TiCoNiZn (space group F-43m), (110) surface, 10.2 Å film
functional: HISS
work function: 4.5 eV

CaLa4N4 (calcium lanthanum nitride) (space group I4/m), (001) facet, 7.9-Å-thick slab
functional: r2SCAN meta-GGA
work function: 2.2 eV

Ca-La-Zn compound Ca2LaZn3 (space group P4/mmm), (110) facet, 10.2-Å-thick slab
functional: HSE06 hybrid DFT
work function: 3.0 eV

Nb2Au, (100) film, about 8 Å thick, with Zr for the outermost Nb
functional: HSE06 hybrid DFT
work function: 3.5 eV

Sr-Zn-In-Ga compound SrZn2InGa (space group I4mm), (100) facet, 8.8-Å-thick slab
functional: BEEF-vdW
work function: 3.7 eV

La3Ni2Ge2 (space group Immm), (100) surface, 6.4 Å film
functional: r2SCAN meta-GGA
work function: 2.9 eV

Hf4TiSSe9, neutral vacant Hf site (site 1 of 4) in a sheet, 30-atom supercell
functional: HISS
remark: doubtful
work function: 6.6 eV

stage-2 LiC12, 2D sheet, 2 layers thick
functional: r²SCAN+D3(BJ)
remark: doubtful
work function: 3.3 eV

ScVSb (scandium vanadium antimonide), thin (001)-oriented layer, around 13 Å in thickness, indices relative to the ordered structure's axes
functional: BEEF-vdW
work function: 4.0 eV

Pd-Au-Cu-Sn compound PdAuCuSn2, thin (11-20)-oriented layer, thickness t ≈ 9 Å (ordered-cell indices), Bi substitution at the outermost Sn sites
functional: r2SCAN meta-GGA
work function: 4.4 eV

Co-Cu compound CoCu3 (space group C2/m), (010) facet, 6.1-Å-thick slab
functional: r2SCAN meta-GGA
work function: 4.4 eV

RuCrO4 (ruthenium chromium oxide) (space group Cmmm), (010) facet, 9.6-Å-thick slab
functional: GGA-PBEsol
remark: doubtful
work function: 5.8 eV

PdNiGeSi (100) (space group Pmn21), 6.7-Å-thick slab
functional: GGA-PBEsol
work function: 4.6 eV

Ba-Pt-Al compound Ba2PtAl2 (space group R-3m), (11-20) facet, 8.6-Å-thick slab
functional: HSE06 hybrid DFT
work function: 2.6 eV

TaW4Mo4 (space group I4/mmm), (100) surface, 18.9 Å film
functional: GGA-PBEsol
work function: 4.1 eV

Mg-Hf-Ni-Cu compound MgHfNiCu (space group F-43m), (110) facet, 6.6-Å-thick slab
functional: GGA-PBEsol
work function: 4.0 eV